Computed values

KCeAgTe4 in Pmmn, #59
functional: r²SCAN+rVV10
Ag–Te nearest-neighbor distance: 2.85 Å
shortest Te–Te bond length: 3.16 Å
Ce–Te nearest-neighbor distance: 3.28 Å
K–Te nearest-neighbor distance: 3.47 Å

SrMg2Ir2 in I4/mmm, #139
functional: r2SCAN
shortest Ir–Ir bond length: 2.42 Å
Mg–Ir nearest-neighbor distance: 2.68 Å
Sr–Ir nearest-neighbor distance: 3.34 Å

Zr2Ru6B in Fm-3m
functional: r2SCAN
Ru–B nearest-neighbor distance: 2.10 Å
Zr–Ru nearest-neighbor distance: 2.84 Å

Sr7Mn4O15 in P21/c, #14
functional: r²SCAN+U
Mn–O nearest-neighbor distance: 1.82 Å
Sr–O nearest-neighbor distance: 2.41 Å

AuAlS2 in P2/c, #13
functional: r2SCAN
Au–S nearest-neighbor distance: 2.34 Å
Al–S nearest-neighbor distance: 2.38 Å

ScHf3Ir12 in P4/mmm
functional: r2SCAN
Hf–Ir nearest-neighbor distance: 2.78 Å
shortest Ir–Ir bond length: 2.78 Å
Sc–Ir nearest-neighbor distance: 2.78 Å

WN in Pnma, #62
functional: r2SCAN
W–N nearest-neighbor distance: 2.18 Å

K2BaPuBr8 in P2/m, #10
functional: r²SCAN+U
Pu–Br nearest-neighbor distance: 2.75 Å
Ba–Br nearest-neighbor distance: 3.12 Å
K–Br nearest-neighbor distance: 3.16 Å

TaMoB4 in Immm
functional: r2SCAN
shortest B–B bond length: 1.77 Å
Mo–B nearest-neighbor distance: 2.41 Å
Ta–B nearest-neighbor distance: 2.41 Å

Hf4SnC3 in P63/mmc, #194
functional: r2SCAN
Hf–C nearest-neighbor distance: 2.23 Å
Hf–Sn nearest-neighbor distance: 3.07 Å

Ni2PdSi2 in P4/mbm, #127
functional: r2SCAN
Ni–Si nearest-neighbor distance: 2.35 Å
Pd–Si nearest-neighbor distance: 2.49 Å

GdYPt4Sn2 in P-6m2, #187
functional: r2SCAN
Pt–Sn nearest-neighbor distance: 2.74 Å
Y–Pt nearest-neighbor distance: 3.00 Å
Gd–Pt nearest-neighbor distance: 3.01 Å

Mg2Rh5CuSi2 in P4/mbm, #127
functional: r2SCAN
Rh–Si nearest-neighbor distance: 2.30 Å
Rh–Cu nearest-neighbor distance: 2.58 Å
Mg–Si nearest-neighbor distance: 2.66 Å

Cs2MoI5Br in I4mm, #107
functional: r²SCAN+U+rVV10
Mo–Br nearest-neighbor distance: 2.63 Å
Mo–I nearest-neighbor distance: 2.81 Å
Cs–I nearest-neighbor distance: 3.87 Å

Ca2SbS in R-3m, #166
functional: r²SCAN+rVV10
Ca–S nearest-neighbor distance: 2.84 Å
Ca–Sb nearest-neighbor distance: 3.19 Å

LaHf2F11 in Ibam, #72
functional: r2SCAN
Hf–F nearest-neighbor distance: 2.02 Å
La–F nearest-neighbor distance: 2.42 Å

CuSe3I in R-3m, #166
functional: r²SCAN+rVV10
shortest Se–Se bond length: 2.38 Å
Cu–Se nearest-neighbor distance: 2.39 Å
Cu–I nearest-neighbor distance: 2.65 Å

Cs2Ge3Br8 in C2/m, #12
functional: r²SCAN+rVV10
Ge–Br nearest-neighbor distance: 2.68 Å
Cs–Br nearest-neighbor distance: 3.51 Å

Ni9GeAs2 in P4/mmm, #123
functional: r2SCAN
Ni–As nearest-neighbor distance: 2.50 Å
Ni–Ge nearest-neighbor distance: 2.50 Å
shortest Ni–Ni bond length: 2.50 Å

RbPu2Cl5 in I4/mcm, #140
functional: r²SCAN+rVV10
Pu–Cl nearest-neighbor distance: 2.87 Å
Rb–Cl nearest-neighbor distance: 3.37 Å

Y8GeTe4Se3 in R-3m, #166
functional: r²SCAN+rVV10
Y–Ge nearest-neighbor distance: 2.81 Å
Y–Se nearest-neighbor distance: 2.85 Å
Y–Te nearest-neighbor distance: 3.11 Å

GaTiI4 in C2/m, #12
functional: r²SCAN+U+rVV10
Ti–I nearest-neighbor distance: 2.77 Å
Ga–I nearest-neighbor distance: 3.12 Å

Cs3Pt2O4 in Cmcm, #63
functional: r2SCAN
Pt–O nearest-neighbor distance: 2.00 Å
Cs–O nearest-neighbor distance: 2.93 Å

SrMg30NiO32 in P4/mmm, #123
functional: r²SCAN+U
Mg–O nearest-neighbor distance: 1.95 Å
Ni–O nearest-neighbor distance: 1.96 Å
Sr–O nearest-neighbor distance: 2.29 Å

Sc7Ga2Te2 in Imm2, #44
functional: r2SCAN
Sc–Ga nearest-neighbor distance: 2.73 Å
Sc–Te nearest-neighbor distance: 2.87 Å

K3Ce2YSe6 in C2/m, #12
functional: r²SCAN+rVV10
Y–Se nearest-neighbor distance: 2.90 Å
Ce–Se nearest-neighbor distance: 2.98 Å
K–Se nearest-neighbor distance: 3.28 Å

YbGaAl in P63/mmc
functional: r2SCAN
Ga–Al nearest-neighbor distance: 2.56 Å
Yb–Al nearest-neighbor distance: 3.13 Å

Au6Sn2Si in P21/c, #14
functional: r2SCAN
Au–Si nearest-neighbor distance: 2.45 Å
Au–Sn nearest-neighbor distance: 2.80 Å

KAgInBr6 in P312
functional: r²SCAN+rVV10
In–Br nearest-neighbor distance: 2.68 Å
Ag–Br nearest-neighbor distance: 2.74 Å
K–Br nearest-neighbor distance: 3.22 Å

LaScIr2Al in I-4m2, #119
functional: r2SCAN
Ir–Al nearest-neighbor distance: 2.63 Å
Sc–Ir nearest-neighbor distance: 2.63 Å
La–Ir nearest-neighbor distance: 3.23 Å

EuClF in P4/nmm, #129
functional: r2SCAN
Eu–F nearest-neighbor distance: 2.61 Å
Eu–Cl nearest-neighbor distance: 2.94 Å

Ti4CuAuN2 in P-6m2
functional: r2SCAN
Ti–N nearest-neighbor distance: 2.07 Å
Ti–Cu nearest-neighbor distance: 2.71 Å
Ti–Au nearest-neighbor distance: 2.84 Å